DFT results

compound	case	functional	remark	result
O-deficient site (V_O) with added H close to the a-HfO2/a-In3GaZn2O8 interface	2.0 Å into the amorphous HfO2 from interface 1	TASK	one site in one model; the passivant doesn't stay bonded at the defect; its depth differs with its charge; the same calculation in HSE06 missed its lab check	(+3/+1) charge transition level above the a-In3GaZn2O8 VBM 1.89 eV
Sn_In-H complex near the a-Al2O3/a-In3GaZn2O8 interface	0.0 Å into the amorphous Al2O3 from interface 1	HSE06	one site in one model; one charge is only metastable; the glass itself may hold the carrier; this method missed its lab check	(+2/0) charge transition level above the a-In3GaZn2O8 VBM 2.91 eV; (+1/0) charge transition level above the a-In3GaZn2O8 VBM 2.33 eV